Relaxed structures from a DFT study of Rh on Bi's site in BiSbTe3 (P2/m)

They can include metastable forms and reference structures, such as a clean host or a free molecule. Learned potentials proposed many of the starting structures, and made any amorphous part.

A periodic cell (Bi9RhSb10Te30), relaxed in r2SCAN+rVV10 with forces of up to 0.15 eV/Å left:
50
Lattice="-7.5259 8.6777 0.0044 5.0161 4.3389 10.3884 2.5098 8.6777 -10.3928" pbc="T T T"
Sb 1.31 10.828 -8.415
Bi -2.49 13.055 -8.358
Te -3.617 15.545 -6.996
Te 0.112 8.67 -6.707
Te 0.13 13.005 -6.687
Te -1.203 6.504 -3.758
Te -1.205 10.857 -3.754
Te 2.447 8.677 -3.699
Te 2.487 12.982 -3.696
Te -5.081 13.065 -3.68
Te -1.215 15.142 -3.7
Sb 1.245 6.503 -1.98
Bi -2.502 8.675 -2.023
Sb 1.246 10.802 -1.979
Sb -6.304 10.855 -1.997
Bi -2.494 13.004 -2.011
Bi 5.024 12.973 -2.004
Bi -2.501 17.329 -1.987
Sb 1.268 15.148 -1.933
Te -0.009 4.338 -0.027
Te 0.011 8.689 0.01
Te 3.745 10.854 0.014
Te 0.005 13.007 0.013
Te -3.751 15.186 0.017
Te 3.765 15.174 -0.002
Te 0.025 17.336 0.01
Te -3.879 6.712 0.147
Te -7.298 8.682 0.148
Te -3.89 10.653 0.156
Rh -5.003 8.673 1.734
Bi 2.491 4.334 2.018
Sb -1.3 6.504 1.981
Sb -1.296 10.845 1.971
Sb 6.311 10.893 1.966
Sb -1.237 15.199 2.038
Bi 2.482 8.673 2.093
Bi 2.476 13.031 2.073
Te 1.415 1.825 3.398
Te -2.854 8.671 3.361
Te 5.146 8.686 3.713
Te -2.447 12.994 3.698
Te 1.149 6.496 3.795
Te 1.161 10.821 3.795
Te 1.204 15.229 3.801
Te 3.774 6.522 6.644
Te -0.133 8.674 6.708
Te -3.681 10.824 6.664
Te -0.099 13.025 6.71
Bi 2.501 8.67 8.335
Sb -1.275 10.841 8.43

A periodic cell (Bi9RhSb10Te30, charge -2), relaxed in r2SCAN+rVV10 with forces of up to 0.14 eV/Å left:
50
Lattice="-7.5259 8.6777 0.0044 5.0161 4.3389 10.3884 2.5098 8.6777 -10.3928" pbc="T T T"
Sb 1.319 10.831 -8.457
Bi -2.484 13.08 -8.345
Te -3.568 15.567 -6.969
Te 0.112 8.684 -6.706
Te 0.141 13.001 -6.684
Te -1.26 6.504 -3.782
Te 2.413 8.686 -3.679
Te -1.207 10.86 -3.742
Te 2.494 12.989 -3.657
Te -5.11 13.06 -3.656
Te -1.235 15.153 -3.715
Sb 1.225 6.505 -1.979
Bi -2.503 8.688 -2.026
Bi -2.476 13.008 -1.991
Bi -2.492 17.35 -2.018
Sb 1.298 10.84 -1.944
Sb -6.306 10.869 -1.932
Bi 5.128 13.01 -1.938
Sb 1.287 15.144 -1.91
Te -0.05 4.343 -0.041
Te 3.742 6.511 0
Te 0.004 8.692 0.024
Te 3.762 10.864 0.024
Te -0.015 13.01 0.022
Te 3.756 15.19 0.002
Te -0.004 17.336 0.028
Te -3.915 10.652 0.137
Te -3.905 6.73 0.154
Te -7.283 8.687 0.17
Rh -4.955 8.694 1.793
Bi 2.463 4.33 2.02
Sb -1.315 6.55 2.01
Sb -1.318 10.835 1.999
Sb 6.332 10.904 1.974
Sb -1.244 15.218 2.028
Bi 2.467 8.678 2.078
Bi 2.482 13.038 2.074
Te 1.428 1.834 3.43
Te -2.754 8.682 3.454
Te 5.155 8.697 3.701
Te -2.477 12.99 3.699
Te 1.158 6.504 3.808
Te 1.159 10.835 3.79
Te 1.203 15.229 3.803
Te 3.705 6.537 6.597
Te -3.756 10.833 6.622
Te -0.221 8.693 6.701
Te -0.123 13.026 6.741
Bi 2.44 8.669 8.27
Sb -1.303 10.876 8.461

A periodic cell (Bi9RhSb10Te30, charge -1, atomic moments summing to 0.7 μB), relaxed in r2SCAN+rVV10 with forces of up to 0.15 eV/Å left:
50
Lattice="-7.5259 8.6777 0.0044 5.0161 4.3389 10.3884 2.5098 8.6777 -10.3928" pbc="T T T"
Sb 1.324 10.827 -8.451
Bi -2.482 13.061 -8.361
Te -3.596 15.549 -6.986
Te 0.119 8.674 -6.718
Te 0.139 13.001 -6.692
Te -1.223 6.498 -3.78
Te -1.202 10.854 -3.76
Te 2.436 8.681 -3.7
Te 2.49 12.983 -3.686
Te -5.087 13.062 -3.681
Te -1.225 15.147 -3.722
Sb 1.239 6.502 -1.991
Bi -2.498 8.677 -2.036
Sb 1.273 10.818 -1.972
Sb -6.303 10.862 -1.977
Bi -2.481 13.004 -2.015
Bi 5.08 12.982 -1.986
Bi -2.494 17.337 -2.009
Sb 1.276 15.142 -1.927
Te -0.025 4.334 -0.048
Te 3.761 6.505 -0.001
Te 0.01 8.685 0.005
Te 3.747 10.853 0.008
Te 0.001 13.008 0.007
Te 3.76 15.177 -0.015
Te 0.016 17.331 0.006
Te -3.891 6.716 0.141
Te -7.306 8.681 0.134
Te -3.899 10.644 0.136
Rh -4.986 8.678 1.75
Bi 2.478 4.322 2.007
Sb -1.305 6.524 1.989
Sb -1.304 10.831 1.984
Sb 6.327 10.897 1.96
Sb -1.236 15.205 2.023
Bi 2.476 8.671 2.079
Bi 2.482 13.029 2.067
Te 1.417 1.822 3.412
Te -2.794 8.669 3.401
Te 5.152 8.687 3.698
Te -2.458 12.987 3.689
Te 1.16 6.492 3.792
Te 1.169 10.824 3.787
Te 1.206 15.223 3.793
Te 3.745 6.525 6.607
Te -3.711 10.82 6.627
Te -0.172 8.679 6.688
Te -0.104 13.022 6.713
Bi 2.474 8.663 8.289
Sb -1.284 10.853 8.423

A periodic cell (Bi19RhSb20Te60, charge -2), relaxed in r2SCAN+rVV10:
100
Lattice="10.0357 4.3389 -10.3972 -2.5098 13.0166 10.3928 12.5419 4.3389 10.384" pbc="T T T"
Te 11.442 6.127 -7.009
Te 7.617 4.331 -6.721
Te 13.869 6.54 -3.761
Te 9.983 4.371 -3.714
Te 6.295 6.448 -3.701
Te 9.982 8.649 -3.712
Sb 8.695 6.478 -1.999
Sb 16.31 6.554 -1.992
Bi 12.515 8.679 -2.039
Sb 8.749 10.833 -2.012
Bi 4.925 4.183 -1.888
Te 7.51 4.342 -0.016
Te 3.768 6.497 -0.012
Te 11.285 6.523 0.007
Te 7.522 8.692 -0.019
Te 15.06 8.709 -0.005
Te 11.297 10.874 -0.034
Te 7.496 12.992 -0.048
Te 3.641 1.946 0.142
Te 7.732 17.34 0.121
Te 11.139 15.416 0.166
Rh 9.981 17.283 1.769
Bi 2.518 4.282 2.006
Bi 9.996 4.34 2.012
Sb 6.28 6.514 1.975
Sb 13.8 6.51 1.963
Bi 2.494 8.65 2.02
Bi 10.019 8.719 2.013
Bi 17.552 8.672 2.014
Sb 21.41 10.793 1.952
Sb 6.27 10.851 1.977
Sb 13.814 10.87 1.972
Bi 9.997 13.052 1.985
Bi 17.56 13.053 2.047
Sb 6.323 15.196 1.994
Sb 13.728 15.238 1.952
Te 12.149 17.348 3.317
Te 8.819 15.392 3.473
Te 12.575 13.049 3.64
Te 5.087 4.316 3.669
Te 8.711 6.529 3.727
Te 16.252 6.5 3.732
Te 5.075 8.651 3.671
Te 12.606 8.703 3.661
Te 16.239 10.847 3.736
Te 8.686 10.872 3.735
Te 5.103 13.012 3.682
Te 20.174 12.963 3.696
Te 16.209 15.215 3.743
Te 1.204 6.446 3.761
Te 3.853 10.882 6.646
Te 11.351 10.875 6.644
Te 3.833 15.21 6.637
Te 11.33 15.205 6.637
Te 18.88 15.176 6.609
Te 11.371 6.517 6.664
Te 3.842 6.556 6.684
Te -0.042 8.717 6.723
Te 7.478 8.715 6.718
Te 14.979 8.692 6.703
Te 7.484 13.08 6.668
Te 14.976 13.051 6.689
Te 14.92 17.391 6.665
Te 7.507 4.391 6.767
Bi 2.538 8.694 8.338
Bi 17.545 17.345 8.296
Bi 10.112 4.345 8.413
Sb 13.803 6.488 8.408
Bi 10.054 8.695 8.381
Sb 13.782 10.838 8.384
Sb 6.276 10.888 8.398
Bi 2.528 13.028 8.382
Bi 10.028 13.042 8.37
Bi 17.555 12.97 8.352
Sb 6.255 15.218 8.351
Sb 13.774 15.191 8.372
Bi 10.039 17.386 8.353
Sb 6.302 6.57 8.487
Sb -1.259 10.822 8.457
Te 8.789 6.514 10.386
Te 5.027 8.722 10.381
Te 12.561 8.693 10.373
Te 8.79 10.857 10.404
Te 5.034 13.038 10.376
Te 12.538 13.015 10.391
Te 8.781 15.205 10.39
Te 16.291 15.18 10.374
Te 12.536 17.368 10.399
Te 16.294 19.52 10.354
Sb 11.309 10.812 12.427
Bi 7.508 13.027 12.432
Sb 3.716 15.159 12.364
Sb 11.308 15.186 12.354
Bi 15.063 17.353 12.398
Te 10.087 17.361 14.049
Te 10.107 13.007 14.08
Te 6.151 15.173 14.132
Te 13.745 15.171 14.115
Te 8.847 15.208 17.04
Te 12.49 17.357 17.112

A periodic cell (Bi19RhSb20Te60, charge -1, atomic moments summing to 0.7 μB), relaxed in r2SCAN+rVV10:
100
Lattice="10.0357 4.3389 -10.3972 -2.5098 13.0166 10.3928 12.5419 4.3389 10.384" pbc="T T T"
Te 11.439 6.137 -7.011
Te 7.617 4.318 -6.725
Te 13.864 6.53 -3.765
Te 9.973 4.357 -3.702
Te 6.305 6.459 -3.714
Te 9.981 8.652 -3.703
Bi 4.972 4.258 -1.959
Sb 8.741 6.483 -1.992
Sb 16.307 6.534 -1.991
Bi 12.531 8.67 -2.028
Sb 8.761 10.836 -2.008
Te 7.513 4.347 -0.011
Te 3.762 6.502 -0.013
Te 11.277 6.509 0.011
Te 7.524 8.677 -0.008
Te 15.05 8.691 0.004
Te 11.289 10.856 -0.022
Te 7.514 12.997 -0.042
Te 3.658 1.99 0.116
Te 7.72 17.35 0.111
Te 11.147 15.423 0.17
Rh 10.013 17.333 1.744
Sb 21.395 10.796 1.946
Bi 2.505 4.287 1.995
Bi 9.99 4.316 2.032
Sb 6.273 6.498 1.987
Sb 13.803 6.502 1.977
Bi 2.484 8.65 2.033
Bi 10.014 8.699 2.029
Bi 17.554 8.669 2.016
Sb 6.279 10.851 1.988
Sb 13.811 10.863 1.981
Bi 17.56 13.037 2.045
Bi 10.011 13.052 1.989
Sb 6.316 15.2 1.97
Sb 13.742 15.226 1.966
Te 12.2 17.357 3.348
Te 8.856 15.463 3.408
Te 5.066 4.309 3.672
Te 8.705 6.507 3.744
Te 16.248 6.497 3.736
Te 5.074 8.664 3.678
Te 12.607 8.68 3.67
Te 16.242 10.841 3.739
Te 8.698 10.875 3.746
Te 5.113 13.015 3.683
Te 12.583 13.039 3.656
Te 20.175 12.97 3.687
Te 1.185 6.453 3.762
Te 16.209 15.202 3.751
Te 3.827 10.866 6.642
Te 11.348 10.869 6.634
Te 3.82 15.199 6.643
Te 11.342 15.205 6.633
Te 18.875 15.175 6.611
Te 11.362 6.516 6.655
Te 3.821 6.552 6.683
Te -0.058 8.703 6.72
Te 7.456 8.702 6.714
Te 14.98 8.687 6.709
Te 14.98 13.034 6.695
Te 7.473 13.071 6.681
Te 14.937 17.378 6.676
Te 7.497 4.375 6.756
Bi 2.525 8.68 8.348
Bi 17.553 17.342 8.322
Bi 10.11 4.341 8.41
Sb 13.79 6.511 8.404
Bi 10.043 8.695 8.363
Sb -1.259 10.847 8.429
Sb 6.261 10.876 8.394
Sb 13.777 10.853 8.393
Bi 2.516 13.025 8.372
Bi 10.036 13.037 8.358
Bi 17.564 12.996 8.356
Sb 6.258 15.204 8.385
Sb 13.772 15.192 8.383
Bi 10.044 17.377 8.351
Sb 6.293 6.546 8.473
Te 8.783 6.513 10.382
Te 5.019 8.708 10.383
Te 12.54 8.681 10.368
Te 8.778 10.855 10.39
Te 5.02 13.034 10.379
Te 12.536 13.01 10.387
Te 8.774 15.193 10.389
Te 16.294 15.174 10.381
Te 12.537 17.354 10.396
Te 16.285 19.517 10.355
Sb 11.302 10.821 12.407
Bi 7.499 13.015 12.427
Sb 3.712 15.147 12.364
Sb 11.301 15.182 12.366
Bi 15.062 17.35 12.407
Te 10.098 13 14.07
Te 6.156 15.152 14.146
Te 13.736 15.174 14.126
Te 10.09 17.341 14.059
Te 8.85 15.199 17.044
Te 12.477 17.364 17.099

A periodic cell (Bi19RhSb20Te60), relaxed in r2SCAN+rVV10:
100
Lattice="10.0357 4.3389 -10.3972 -2.5098 13.0166 10.3928 12.5419 4.3389 10.384" pbc="T T T"
Te 11.428 6.153 -7.017
Te 7.621 4.33 -6.723
Te 13.87 6.509 -3.753
Te 9.976 4.34 -3.691
Te 6.316 6.466 -3.732
Te 9.977 8.622 -3.704
Bi 5.027 4.331 -2.034
Sb 8.776 6.486 -1.972
Sb 16.287 6.499 -1.976
Bi 12.545 8.661 -2.021
Sb 8.761 10.827 -2.007
Te 7.506 4.333 0.001
Te 3.76 6.495 -0.002
Te 11.272 6.505 0.016
Te 7.522 8.674 -0.003
Te 15.049 8.686 0.01
Te 11.289 10.852 -0.022
Te 7.512 12.999 -0.044
Te 3.635 1.968 0.147
Te 11.16 15.401 0.139
Te 7.752 17.354 0.143
Rh 10.022 17.354 1.704
Sb 6.323 15.22 1.95
Bi 2.499 4.31 2.007
Sb 6.274 6.505 2.003
Sb 13.805 6.504 2.001
Bi 2.484 8.655 2.047
Bi 10.008 8.697 2.038
Bi 17.554 8.674 2.027
Sb 21.379 10.81 1.953
Sb 6.28 10.859 2.009
Sb 13.803 10.854 1.998
Bi 10.025 13.041 1.98
Sb 13.738 15.214 1.96
Bi 9.987 4.311 2.053
Bi 17.548 13.037 2.057
Te 12.167 17.358 3.338
Te 8.922 15.533 3.365
Te 5.07 4.331 3.685
Te 5.08 8.686 3.698
Te 12.604 8.693 3.688
Te 5.126 13.04 3.696
Te 12.586 13.044 3.667
Te 20.165 12.99 3.704
Te 1.171 6.47 3.776
Te 8.704 6.519 3.76
Te 16.241 6.51 3.752
Te 16.23 10.849 3.753
Te 8.703 10.896 3.759
Te 16.183 15.216 3.766
Te 11.35 6.503 6.647
Te 3.829 10.85 6.634
Te 11.352 10.857 6.634
Te 3.83 15.187 6.637
Te 11.351 15.193 6.637
Te 18.87 15.16 6.615
Te 7.476 4.345 6.731
Te 3.815 6.531 6.669
Te -0.069 8.675 6.709
Te 7.449 8.68 6.708
Te 14.981 8.668 6.708
Te 14.973 13.012 6.698
Te 7.481 13.054 6.684
Te 14.926 17.352 6.681
Bi 2.525 8.678 8.346
Bi 17.547 17.34 8.332
Bi 10.028 4.342 8.359
Sb 13.775 6.509 8.392
Bi 10.037 8.698 8.364
Sb -1.274 10.843 8.399
Sb 6.269 10.867 8.389
Sb 13.773 10.851 8.401
Bi 2.516 13.019 8.352
Bi 10.045 13.031 8.364
Bi 17.557 13.014 8.369
Sb 6.269 15.195 8.396
Sb 13.765 15.18 8.395
Bi 10.046 17.359 8.366
Sb 6.272 6.542 8.466
Te 8.767 6.519 10.389
Te 5.02 8.699 10.383
Te 12.534 8.677 10.379
Te 8.77 10.851 10.395
Te 5.012 13.024 10.379
Te 12.536 13.007 10.4
Te 8.771 15.188 10.4
Te 16.294 15.176 10.388
Te 12.545 17.357 10.404
Te 16.299 19.522 10.369
Sb 3.703 15.164 12.349
Sb 11.294 10.829 12.414
Bi 7.481 13.016 12.442
Sb 11.291 15.178 12.395
Bi 15.061 17.356 12.431
Te 10.088 13.014 14.09
Te 13.728 15.186 14.145
Te 10.088 17.354 14.082
Te 6.144 15.157 14.163
Te 8.835 15.193 17.035
Te 12.465 17.355 17.083

A periodic cell (Bi9RhSb10Te30), relaxed in HSE06:
50
Lattice="-7.5259 8.6777 0.0044 5.0161 4.3389 10.3884 2.5098 8.6777 -10.3928" pbc="T T T"
Sb 1.327 10.831 -8.427
Bi -2.487 13.063 -8.376
Te -3.598 15.559 -7.054
Te 0.13 8.668 -6.749
Te 0.131 13.011 -6.722
Te -1.204 6.502 -3.712
Te 2.429 8.672 -3.651
Te -1.2 10.853 -3.712
Te -5.101 13.043 -3.636
Te 2.485 13 -3.646
Te -1.208 15.132 -3.644
Sb 1.247 6.493 -1.977
Bi -2.503 8.672 -2.01
Sb -6.302 10.846 -1.98
Sb 1.249 10.799 -1.97
Bi -2.494 13.007 -2.005
Bi 5.01 12.968 -1.996
Bi -2.508 17.326 -1.968
Sb 1.273 15.158 -1.91
Te -0.013 4.34 -0.028
Te 0.008 8.692 0.008
Te 3.75 10.852 0.008
Te 0.007 13.005 0.01
Te -3.754 15.182 0.017
Te 3.761 15.174 -0.005
Te 0.029 17.331 0.001
Te -3.888 6.727 0.164
Te -7.294 8.684 0.152
Te -3.893 10.641 0.169
Rh -5.016 8.681 1.691
Bi 2.485 4.326 2.003
Sb -1.313 6.514 1.98
Sb -1.306 10.84 1.973
Sb 6.329 10.902 1.965
Sb -1.24 15.207 2.036
Bi 2.477 8.678 2.082
Bi 2.476 13.032 2.057
Te 1.417 1.815 3.343
Te -2.883 8.671 3.295
Te 1.147 6.502 3.749
Te 5.15 8.687 3.675
Te -2.449 12.994 3.661
Te 1.161 10.825 3.755
Te 1.199 15.223 3.757
Te 3.78 6.527 6.689
Te -3.67 10.824 6.712
Te -0.102 13.028 6.742
Te -0.113 8.675 6.756
Bi 2.511 8.659 8.347
Sb -1.263 10.836 8.427

A periodic cell (Bi9RhSb10Te30, charge -1, net moment 1 μB), relaxed in HSE06 with forces of up to 0.13 eV/Å left:
50
Lattice="-7.5259 8.6777 0.0044 5.0161 4.3389 10.3884 2.5098 8.6777 -10.3928" pbc="T T T"
Sb 1.336 10.831 -8.458
Bi -2.479 13.082 -8.381
Te -3.602 15.552 -7.047
Te 0.126 8.671 -6.762
Te 0.125 13.012 -6.732
Te -1.213 6.5 -3.728
Te 2.42 8.678 -3.657
Te -1.213 10.849 -3.714
Te -1.227 15.127 -3.665
Te -5.105 13.039 -3.638
Te 2.477 12.997 -3.635
Sb 1.244 6.494 -1.988
Bi -2.51 8.674 -2.016
Sb 1.274 10.827 -1.973
Sb -6.301 10.859 -1.96
Bi -2.494 12.991 -1.995
Bi 5.103 12.985 -1.952
Bi -2.495 17.326 -1.998
Sb 1.284 15.134 -1.928
Te -0.02 4.329 -0.051
Te 3.761 6.506 -0.004
Te 0.003 8.684 0.004
Te 3.741 10.851 -0.009
Te 0.004 13.012 -0.006
Te 3.745 15.181 -0.025
Te 0.013 17.327 0.002
Te -7.353 8.684 0.102
Te -3.904 6.735 0.165
Te -3.9 10.633 0.152
Rh -4.997 8.683 1.732
Bi 2.472 4.313 1.989
Sb -1.307 6.548 2.003
Sb -1.299 10.817 2
Sb 6.347 10.905 1.952
Bi 2.486 13.032 2.039
Sb -1.238 15.208 2.018
Bi 2.479 8.673 2.056
Te 1.404 1.821 3.343
Te -2.749 8.672 3.372
Te 1.16 6.496 3.747
Te 5.152 8.689 3.658
Te 1.177 10.831 3.742
Te -2.466 12.979 3.653
Te 1.194 15.216 3.742
Te 3.762 6.537 6.667
Te -0.136 8.679 6.731
Te -3.695 10.829 6.682
Te -0.108 13.02 6.739
Bi 2.48 8.664 8.319
Sb -1.266 10.841 8.414

A periodic cell (Bi9RhSb10Te30, charge -2), relaxed in HSE06:
50
Lattice="-7.5259 8.6777 0.0044 5.0161 4.3389 10.3884 2.5098 8.6777 -10.3928" pbc="T T T"
Sb 1.328 10.832 -8.464
Bi -2.483 13.101 -8.363
Te -3.566 15.582 -7.031
Te 0.115 8.679 -6.753
Te 0.129 13.006 -6.729
Te -1.248 6.5 -3.736
Te -1.209 10.861 -3.696
Te -1.231 15.139 -3.661
Te 2.407 8.683 -3.632
Te -5.125 13.042 -3.608
Te 2.488 12.999 -3.594
Sb 1.232 6.494 -1.972
Bi -2.501 8.689 -2.016
Bi -2.475 13.005 -1.974
Bi -2.488 17.343 -2.008
Sb 1.302 10.845 -1.94
Sb -6.303 10.866 -1.915
Bi 5.148 13.014 -1.906
Sb 1.298 15.138 -1.901
Te -0.048 4.336 -0.04
Te 3.734 6.511 -0.002
Te -0.004 8.689 0.027
Te 3.753 10.861 0.013
Te -0.017 13.012 0.014
Te 3.746 15.189 -0.003
Te -0.007 17.33 0.028
Te -3.928 10.641 0.138
Te -3.913 6.746 0.165
Te -7.279 8.693 0.175
Rh -4.953 8.698 1.767
Bi 2.458 4.324 2.006
Sb -1.321 6.561 2.009
Sb -1.322 10.83 2.006
Sb 6.344 10.911 1.963
Sb -1.248 15.226 2.023
Bi 2.463 8.678 2.054
Bi 2.482 13.041 2.051
Te 1.424 1.825 3.365
Te -2.754 8.681 3.407
Te 5.158 8.702 3.661
Te 1.15 10.836 3.741
Te -2.486 12.982 3.663
Te 1.188 15.227 3.749
Te 1.148 6.509 3.755
Te 3.713 6.544 6.651
Te -0.198 8.694 6.749
Te -3.736 10.841 6.673
Te -0.126 13.022 6.782
Bi 2.448 8.668 8.287
Sb -1.291 10.869 8.464

A periodic cell (Bi9RhSb10Te30), relaxed in DD-RSH-CAM:
50
Lattice="-7.5259 8.6777 0.0044 5.0161 4.3389 10.3884 2.5098 8.6777 -10.3928" pbc="T T T"
Sb 1.326 10.83 -8.422
Bi -2.485 13.062 -8.361
Te -3.594 15.565 -7.03
Te 0.13 8.667 -6.723
Te 0.133 13.006 -6.694
Te -1.207 6.505 -3.743
Te 2.43 8.675 -3.676
Te -1.206 10.854 -3.744
Te -5.104 13.049 -3.662
Te 2.482 13 -3.672
Te -1.208 15.135 -3.674
Sb 1.246 6.497 -1.982
Bi -2.506 8.674 -2.021
Sb -6.306 10.85 -1.988
Sb 1.247 10.804 -1.979
Bi -2.5 13.004 -2.015
Bi 5.018 12.971 -2.005
Bi -2.506 17.327 -1.983
Sb 1.271 15.157 -1.921
Te -0.014 4.341 -0.028
Te 0.007 8.691 0.01
Te 3.75 10.854 0.011
Te 0.005 13.004 0.012
Te -3.753 15.181 0.019
Te 3.765 15.176 -0.003
Te 0.028 17.332 0.004
Te -3.889 6.723 0.163
Te -7.297 8.682 0.151
Te -3.89 10.643 0.169
Rh -5.015 8.68 1.703
Bi 2.487 4.324 2.015
Sb -1.311 6.512 1.987
Sb -1.304 10.838 1.981
Sb 6.328 10.898 1.969
Sb -1.238 15.203 2.041
Bi 2.48 8.677 2.094
Bi 2.48 13.032 2.07
Te -2.887 8.669 3.316
Te 1.424 1.811 3.371
Te 5.151 8.686 3.701
Te -2.447 12.991 3.688
Te 1.148 6.498 3.782
Te 1.165 10.823 3.787
Te 1.203 15.223 3.79
Te 3.776 6.527 6.655
Te -0.118 8.674 6.73
Te -3.67 10.822 6.683
Te -0.104 13.031 6.716
Bi 2.505 8.664 8.336
Sb -1.263 10.839 8.424

A periodic cell (Bi9RhSb10Te30, charge -1, net moment 1 μB), relaxed in DD-RSH-CAM:
50
Lattice="-7.5259 8.6777 0.0044 5.0161 4.3389 10.3884 2.5098 8.6777 -10.3928" pbc="T T T"
Sb 1.339 10.831 -8.449
Bi -2.478 13.076 -8.37
Te -3.613 15.539 -7.013
Te 0.126 8.676 -6.738
Te 0.126 13.009 -6.701
Te -1.213 6.508 -3.759
Te 2.421 8.682 -3.69
Te -1.228 10.848 -3.749
Te 2.457 12.989 -3.682
Te -5.104 13.05 -3.665
Te -1.243 15.122 -3.702
Sb 1.237 6.507 -1.993
Bi -2.511 8.674 -2.027
Sb 1.261 10.837 -1.986
Sb -6.307 10.87 -1.971
Bi -2.502 12.98 -1.998
Bi 5.103 12.985 -1.961
Sb 1.27 15.123 -1.951
Bi -2.496 17.324 -2.008
Te -0.007 4.326 -0.053
Te -7.424 8.679 0.05
Te 0.002 8.683 0.008
Te 3.73 10.851 -0.013
Te 0.01 13.017 -0.01
Te -3.762 15.184 0
Te 3.742 15.188 -0.031
Te 0.009 17.33 0.006
Te -3.906 6.735 0.177
Te -3.891 10.635 0.163
Rh -5.003 8.684 1.761
Bi 2.482 4.311 1.999
Sb -1.289 6.556 2.024
Sb -1.283 10.811 2.018
Sb 6.346 10.901 1.953
Bi 2.49 13.036 2.046
Sb -1.228 15.199 2.018
Bi 2.489 8.672 2.067
Te 1.406 1.832 3.384
Te -2.691 8.674 3.454
Te 5.155 8.686 3.68
Te -2.459 12.976 3.686
Te 1.168 6.49 3.784
Te 1.198 10.834 3.771
Te 1.195 15.212 3.77
Te 3.771 6.538 6.64
Te -3.696 10.827 6.65
Te -0.138 8.678 6.692
Te -0.11 13.019 6.711
Bi 2.482 8.67 8.317
Sb -1.266 10.837 8.399

A periodic cell (Bi9RhSb10Te30, charge -2), relaxed in DD-RSH-CAM:
50
Lattice="-7.5259 8.6777 0.0044 5.0161 4.3389 10.3884 2.5098 8.6777 -10.3928" pbc="T T T"
Sb 1.328 10.832 -8.456
Bi -2.482 13.096 -8.348
Te -3.56 15.585 -7.004
Te 0.119 8.679 -6.727
Te 0.135 13 -6.701
Te -1.257 6.502 -3.77
Te 2.405 8.684 -3.657
Te -1.211 10.862 -3.727
Te -1.228 15.141 -3.688
Te -5.129 13.046 -3.634
Te 2.492 13.001 -3.621
Sb 1.227 6.5 -1.978
Bi -2.505 8.688 -2.027
Bi -2.485 13.001 -1.984
Bi -2.49 17.345 -2.022
Sb 1.297 10.845 -1.946
Sb -6.309 10.867 -1.924
Bi 5.144 13.013 -1.928
Sb 1.294 15.144 -1.911
Te -0.052 4.34 -0.041
Te 3.736 6.51 -0.001
Te -0.003 8.689 0.029
Te 3.76 10.862 0.017
Te -0.018 13.009 0.017
Te 3.753 15.192 0
Te -0.005 17.331 0.028
Te -3.924 10.642 0.142
Te -3.911 6.743 0.165
Te -7.275 8.691 0.177
Rh -4.955 8.696 1.777
Bi 2.46 4.324 2.017
Sb -1.32 6.557 2.016
Sb -1.322 10.831 2.009
Sb 6.345 10.905 1.972
Sb -1.246 15.22 2.028
Bi 2.468 8.678 2.071
Bi 2.486 13.041 2.066
Te 1.43 1.821 3.394
Te -2.765 8.681 3.423
Te 5.162 8.701 3.688
Te -2.482 12.982 3.689
Te 1.157 6.506 3.791
Te 1.157 10.835 3.774
Te 1.195 15.226 3.784
Te 3.71 6.545 6.613
Te -3.74 10.839 6.637
Te -0.211 8.695 6.719
Te -0.127 13.027 6.756
Bi 2.44 8.671 8.275
Sb -1.293 10.873 8.46
